First-principles data

Crystal & Symmetry & Functional & Mean Bader charge (Bi) [e] & Mean Bader charge (Np) [e] & Mean Bader charge (Br) [e] \\
\hline
monoclinic NpBiBr₆ & C2/m, No. 12 & r2SCAN+rVV10 & 1.54 & 1.97 & -0.58 \\